trigonal Zn2MgSe3 [P3m1] by DFT-r2SCAN → mean electron effective mass 0.15 electron masses
KRbLaYTe4 [P2/m] by r2SCAN+D3(BJ)-ATM (remark: doubtful) → mean electron effective mass 0.53 electron masses
trigonal RhSrO6I [P312] by rMGGAC (remark: doubtful) → mean electron effective mass 0.87 electron masses
orthorhombic BiSbOS2 [Ima2] by rev-vdW-DF2 → mean electron effective mass 0.35 electron masses
orthorhombic InTlF2 [Imma] by rVV10 → mean electron effective mass 0.34 electron masses
rhombohedral ZnMgSe2 [R3m] by r2SCAN+rVV10 → mean electron effective mass 0.15 electron masses
H4CuO2Br2 [C2/m] by PBEsol+U (remark: not the ground state; doubtful) → mean electron effective mass 1.74 electron masses
monoclinic Zn2CdCs2O4 [C2/m] by DFT-r2SCAN → mean electron effective mass 0.35 electron masses
orthorhombic SnAu2BaSe4 [I222] by DFT-r2SCAN (remark: doubtful) → mean electron effective mass 0.39 electron masses
MgHg3Se4 [P-43m] by r2SCAN+rVV10 (remark: doubtful: the gap is so narrow that the bands may be inverted) → mean electron effective mass 0.03 electron masses
Ag3VS2Se2 [Cmm2] by DFT-PBEsol (remark: doubtful) → mean electron effective mass 3.91 electron masses
orthorhombic ZnHg3S2Te2 [Amm2] by DFT-HSE06 → mean electron effective mass 0.04 electron masses
trigonal MgCa2Se3 [P-3m1] by DFT-PBEsol → mean electron effective mass 0.40 electron masses
rhombohedral NaBiF6 (sodium hexafluorobismuthate) [R-3] by DFT (LDA) → mean electron effective mass 1.03 electron masses
orthorhombic BeCsCl3 [Cmc21] by DFT-PBEsol → mean electron effective mass 0.43 electron masses
HgZn5S4Te2 [Cm] by DFT-r2SCAN → mean electron effective mass 0.15 electron masses
tetragonal TiCu2Ag2Se4 [I-42m] by r2SCAN+SOC → mean electron effective mass 1.28 electron masses
MgHgSn2P4 [I-4] by MGGAC → mean electron effective mass 0.14 electron masses
rhombohedral SnSrAg2Cl6 [R3] by r2SCAN+SOC → mean electron effective mass 1.31 electron masses
Al3InSi2S2 [C2] by mBEEF → mean electron effective mass 0.48 electron masses
trigonal GaKPH [P3m1] by DFT-r2SCAN → mean electron effective mass 0.17 electron masses
LiNbO3-type magnesium titanate by DFT-r2SCAN (remark: doubtful) → mean electron effective mass 1.87 electron masses
Al2Ga2P2AsSb [Pmm2] by HISS → mean electron effective mass 0.28 electron masses
Al2GaPO7 [Cm] by DFT-r2SCAN → mean electron effective mass 0.43 electron masses
NaLi5Br2I4 [Cmmm] by r2SCAN+D3(BJ) → mean electron effective mass 0.33 electron masses
rhombohedral Zn5CdTe6 [R3m] by DFT (LDA) → mean electron effective mass 0.07 electron masses
ZrSn2S6 [C2/m] by rVV10 → mean electron effective mass 0.65 electron masses
monoclinic MgCa2TeO6 [C2/m] by DFT-PBEsol → mean electron effective mass 0.52 electron masses
ZnGa6SnN8 [P-42m] by DFT-PBEsol → mean electron effective mass 0.11 electron masses
rhombohedral CdPb3S2Se2 [R3m] by DFT (LDA) (remark: doubtful) → mean electron effective mass 0.13 electron masses
orthorhombic AlSc2YN4 [Cmmm] by DFT-r2SCAN (remark: doubtful) → mean electron effective mass 0.30 electron masses
cubic PbPdHf [F-43m] by OFR2 → mean electron effective mass 0.52 electron masses